At the the relaxation of a second structure type (r2SCAN) level, half-Heusler ScRhTe shows a calculated Kohn–Sham gap of the PbFCl-type polymorph relative to the original structure of -0.84 eV and a change in volume ΔV/V_0 upon adopting the PbFCl prototype structure of -4.7 %. At the the relaxation of a second structure type (r2SCAN) level, half-Heusler ZrIrSb shows a calculated Kohn–Sham gap of the PbFCl-type polymorph relative to the original structure of -1.67 eV and a change in volume ΔV/V_0 upon adopting the PbFCl prototype structure of -7.7 %. At the the relaxation of a second structure type (r2SCAN) level, half-Heusler ZrNiSn [#216] shows a calculated Kohn–Sham gap of the PbFCl-type polymorph relative to the original structure of -0.61 eV and a change in volume ΔV/V_0 upon adopting the PbFCl prototype structure of -1.6 %.